According to HSE06, the point defect In_Zn (site 1 of 3) in CdHg2Zn3S6 (P3m1) (1 in every 12 substituted) has a computed max. energy gap near EF of 1.145 eV and a computed energy gap between occupied and unoccupied states of 0.000 eV.